wurtzite GaN (P63mc), Cu on Ga's site, charge -1, 1 unpaired electron, no free-carrier scattering, 1e20 defects/cm³ by HSE06 (partly with r2SCAN force constants) + T-matrix and Boltzmann transport (remark: the same calculation in r2SCAN missed its lab check on dopants that give free carriers; the defect's scattering is probably a little low; leaves out scattering by the defect's spin or reorientation) → avg. phonon-defect scattering rate (ΔIFC only, f = 1 THz) 1.8 ns⁻¹, avg. phonon-defect scattering rate (ΔIFC only, f = 1.5 THz) 12 ns⁻¹, avg. phonon-defect scattering rate (ΔIFC only, f = 2 THz) 59 ns⁻¹, avg. phonon-defect scattering rate (ΔIFC only, f = 3 THz) 150 ns⁻¹, avg. phonon-defect scattering rate (ΔIFC only, f = 4 THz) 110 ns⁻¹, avg. phonon-defect scattering rate (ΔIFC only, f = 6 THz) 46 ns⁻¹